* shorted metal-ferroelectric-metal structure of Pca2_1 Hf0.5Zr0.5O2(001) with N-terminated TiN(111) as top and bottom electrodes, 8 cation planes thick, ordered alloy, rock-salt TiN strained to fit the film, abrupt single-domain model, polarization counted from cubic fluorite, with 1 O added for each outermost cation at its top interface, polarized toward the top interface, at the interface that the polarization points away from: r2SCAN+rVV10 (remark: not checked against measurements; an electrode reconstructed) number of contacts per unit area between film O and electrode Ti atoms 8.8 per nm², d_min(O_film–Ti_electrode) 1.96 angstrom, average O(film)–Ti(electrode) bond length 2.12 angstrom, number of contacts per unit area between film Hf and electrode Ti atoms 5.0 per nm², d_min(Hf_film–Ti_electrode) 3.13 angstrom, average Hf(film)–Ti(electrode) bond length 3.51 angstrom
* shorted MIM structure with TiN(001) plates and a (001)-oriented P4mm KNbO3 insulator, 17 cation planes thick, ending in KO, rock-salt TiN strained to fit the film, started as one domain, polarity named as it started, at the interface that the polarization points toward: r2SCAN+rVV10 (remark: not checked against measurements; the electrode is strained by up to 6.0%; the film split into two opposed domains, so its polarization and field are only means) number of contacts per unit area between film O and electrode Ti atoms 6.3 per nm², d_min(O_film–Ti_electrode) 1.76 angstrom, average O(film)–Ti(electrode) bond length 1.76 angstrom, number of contacts per unit area between film K and electrode Ti atoms 31.7 per nm², d_min(K_film–Ti_electrode) 3.03 angstrom, average K(film)–Ti(electrode) bond length 3.43 angstrom